{"compound": "bare Cu(111)", "system": "Sb atom (bonded to 3 N, and to 2 Cu of the surface) of intact adsorbed Sb(NMe2)3, coverage 1.14 per nm²", "method": "RPBE ΔSCF on r2SCAN+rVV10 geometries", "remark": "its lab check passed, but had no case like this; its calibration, in a metal, may not carry over", "Sb 3d5/2 core-level binding energy relative to E_F (calibrated against one experimental peak) [eV]": 527.98}
{"compound": "alpha-quartz SiO₂", "system": "N–S complex (N_O–S_O), most stable configuration of each charge state", "method": "DD-r2SCAN", "remark": "not checked against measurements", "lowest principal value of the defect elastic dipole, q = -1, Fermi energy at the valence-band maximum (expansion positive) [eV]": 2.2, "intermediate principal value of the force dipole tensor (elastic dipole, positive for dilation of the crystal) in the -1 charge state, E_F at the valence band top [eV]": 4.4, "highest principal component of the elastic dipole tensor, P_max (charge state -1, Fermi level at the valence band maximum, positive for expansion of the host) [eV]": 10.3}
{"compound": "NH₂NH on Ru(10-15) + 1.2 chd/nm² precoverage", "system": "1.69 nm² cell, chd: 1,3-cyclohexadiene", "method": "rev-vdW-DF2", "net QTAIM charge on the adsorbate [e]": -0.30, "adsorbate-induced work function change [eV]": -0.41, "highest adsorbate normal-mode frequency (harmonic approximation) [1/cm]": 3358}
{"compound": "amorphous SiO2 on amorphous InGaZnO4", "system": "added Cl atom (bonded to 1 Zn at 2.38 Å, 1 Ga at 2.39 Å and 1 In at 2.49 Å; 3.3 Å into the amorphous InGaZnO4 from the interface) at an O vacancy with added Cl (charge +1; 3.3 Å into the amorphous InGaZnO4 from the interface) in a stack", "method": "PBEsol ΔSCF on HSE06 geometries", "remark": "atoms' shifts narrowly missed their lab check; one small model of the interface; includes a wider rearrangement of the stack", "XPS binding energy of Cl 2p3/2 from the valence-band edge of amorphous InGaZnO₄, with single-line calibration to experiment [eV]": 198.04}
{"compound": "interstitial H near the orthorhombic HfO₂(100)/amorphous Al₂O₃ interface", "system": "d = 3.5 Å from interface 1 into a-Al₂O₃, bonding: 1 O (q = +1), 2 Al (q = -1)", "method": "DFT-HSE06", "remark": "one site in one model", "net spin moment, q = 0 [μ_B]": 1, "partial charge of the hydrogen atom from intrinsic atomic orbitals, charge state 0 [e]": 0.04, "largest Hirshfeld atomic magnetic moment, on H, in charge state 0 [μ_B]": 0.40}
{"compound": "a (001) superlattice of perovskite SrTiO3 and CaTiO3", "system": "1 and 3 cation planes in turn, stress-free, space group Pmc21, pseudocubic axes a ≤ b", "method": "DFT-PBEsol", "remark": "the same calculation in r2SCAN+rVV10 missed its lab check; omits the quantum motion that keeps real SrTiO3 non-polar", "soft phonon frequency for polarization along a [1/cm]": 68, "frequency of the b-polarised soft phonon [1/cm]": 68, "soft-mode frequency (E ∥ c) [1/cm]": 67, "relative weight of the soft mode in the phonon part of the permittivity (E ∥ a)": 0.26, "relative contribution of the soft mode to the lattice dielectric constant along b": 0.26, "soft-mode dielectric strength normalised to the sum over all polar phonons (E ∥ c)": 0.96}
{"compound": "SiMe2(NMe2)2 adsorbed on chlorinated rutile TiO2(110), with 2.6 terminal Cl and 2.6 bridging Cl per nm²", "system": "coverage 0.87 per nm², intact", "method": "r2SCAN+rVV10", "remark": "the gap nearly closes, so it's sensitive to the cell and method", "net atoms-in-molecules (Bader) charge on the adsorbate [e]": 0.35, "VL shift upon adsorption [eV]": -1.35, "modulus of the adsorbate's Hirshfeld-projected spin magnetic moment [μ_B]": 0.35}
{"compound": "amorphous SiOCN with 11% H (modelled as Si40O40N18C10H14)", "system": "reaction Si-O + HBr → Si-Br + H-O of one molecule with one Si-O bond, at one 1.63 Å bond picked for a low transition state, with the attacked Si bonded to 4 O, and the leaving O to 2 Si at an angle of 156° to the bond", "method": "r2SCAN+rVV10", "remark": "this method missed its lab check on reaction energies; the glass is a bond-switching model", "ΔE_r with respect to the isolated gas molecule and the empty glass host (exothermic if < 0) [eV]": 0.03}
{"compound": "HfO2", "space_group": "Pca21", "system": "Si on Hf's site next to Si on Hf's site, charge -2, C1 symmetry, local vibrational mode: the highest of 7", "method": "RPBE at r2SCAN's lattice", "remark": "its lab check passed, but had no case like this", "harm. freq. [1/cm]": 943}
{"compound": "zinc-blende GaAs", "system": "N–Se complex (N_As–Se_As), charge +1, Cs symmetry, local vibrational mode: the 3rd highest of 3", "method": "DFT-r2SCAN", "isotopic shift in harmonic frequency on replacing the defect's ¹⁴N with ¹⁵N [1/cm]": -13.7}
{"compound": "beta-Ga₂O₃", "space_group": "C2/m, no. 12", "system": "Be–Ca complex (Be_Ga–Ca_Ga), q = -1, S = 1/2, 4-fold and 6-fold coordinated Ga sites with mean O–Ga distances of 1.84 and 2.00 Å, approximate C1 symmetry", "method": "r2SCAN on HSE06 geometries", "total spin population on the Be atoms [electrons]": -0.01, "total spin population on the Ca atoms [electrons]": 0.00, "total spin population on the Ga atoms [electrons]": -0.01, "total spin population on the O atoms [electrons]": 1.02}
{"compound": "amorphous multicomponent oxide with In, Ga and Zn cations in a mole ratio of 10:1:1", "system": "nearest metal to an H on metal at an O vacancy holding one H (charge +1)", "method": "LAK on r2SCAN geometries", "remark": "such values missed their lab check; a learned potential made the glass; some sites aren't minima in HSE06", "magnitude of the ⁷¹Ga quadrupole coupling constant C_Q, averaged over 6 sites where the metal is Ga [MHz]": 12.4, "⁷¹Ga nuclear quadrupole coupling constant C_Q (smallest absolute value, 6 sites with Ga in that position) [MHz]": 6.7, "absolute ⁷¹Ga C_Q (highest of 6 sites where that metal is Ga) [MHz]": 18.6, "1σ spread in the absolute ⁷¹Ga quadrupole coupling constant C_Q across 6 sites where the atom is Ga [MHz]": 5.0}
{"compound": "AlN(10-10) surface passivated with one fluorine atom on every top-layer aluminum and one hydrogen atom on every top-layer nitrogen", "system": "etch step *Al + *NH2 + HF(g) → *Al-F + NH3(g) (HF turning NH2 into NH3; once the site has reacted with 1 HF), A_cell = 0.93 nm²", "method": "r2SCAN+rVV10", "remark": "not checked against measurements; a higher saddle may lie on the way; the saddle covers only a later part of the step", "activation barrier relative to the adsorbed reactants [eV]": 0.11, "transition-state energy minus the sum of the isolated reactant energies [eV]": -0.49, "overall activation barrier including desorption (largest uphill energy difference from any state to a later one) [eV]": 1.25}
{"compound": "Cl/Si₀.₅Ge₀.₅(100)-(2×1) at a coverage of one Cl on each dimer atom", "system": "etch step (*Ge)2(*GeCl)SiCl + H(g) → (*Ge)2SiHCl + *GeCl• (H• breaking the Si-Ge dimer bond, from the Si side), one Si whose initial neighbour distances are Cl 2.04, Ge 2.38, Ge 2.39, Ge 2.46 Å, with the 2.46 Å bond the one that breaks, in a 1.22 nm² cell", "method": "r2SCAN+rVV10", "remark": "one random arrangement of the alloy", "length of the newly formed Si–H bond in the product [angstrom]": 1.49}
{"compound": "acetic acid adsorbed on bare α-Al2O3(1-102)", "system": "molecular adsorption, coverage 0.82 nm⁻²", "method": "r2SCAN+rVV10", "remark": "at best metastable, as a reacted form is lower in r2SCAN+rVV10", "shortest O(adsorbate)-Al(surface) bond length [angstrom]": 1.85, "shortest C(adsorbate)-O(surface) bond length [angstrom]": 1.51, "largest change in C–O bond distance upon adsorption [angstrom]": 0.196, "largest change in O–H bond distance upon adsorption [angstrom]": 0.007, "largest change in C–C bond distance upon adsorption [angstrom]": 0.006}
{"compound": "bare TiN(100)", "system": "one impact of a neutral 15 eV Ar atom, incident along the normal, aimed at a point 0.1 Å from the middle of the widest gap between the top atoms, on a line that passes 1.40 Å from N at the top and 1.58 Å from N at the top, slab at 0 K, depths below the host's highest atom, negative above it", "method": "r2SCAN molecular dynamics", "remark": "one trajectory, not a mean", "projectile kinetic energy at 1.3 fs [eV]": 15.03, "projectile kinetic energy at 8.9 fs [eV]": 14.99, "projectile kinetic energy at 16.6 fs [eV]": 14.69, "projectile kinetic energy at 24.4 fs [eV]": 13.02, "projectile kinetic energy at 33.4 fs [eV]": 6.88, "projectile kinetic energy at 38.3 fs [eV]": 3.00}